Calculated properties

With DFT-r2SCAN, we obtain for CaIr2Sn2 (#129) a theoretical energy gap of 0.00 eV. Calculations on C2NbTa2W (11-20) (#156) (4.6 Å slab) with DFT-HSE06 yield an electronic DOS in a window of about ±0.2 eV centered on the Fermi energy of 0.547 states/eV per atom. With MACE-MPA-0+D3(BJ) (machine-learned potential), we obtain for AlInSTe2 (#8) a formation energy of -0.46 eV atom⁻¹. Calculations on Ga2IrRuSr (#119) with DFT-PBEsol yield a formation energy of -0.36 eV atom⁻¹.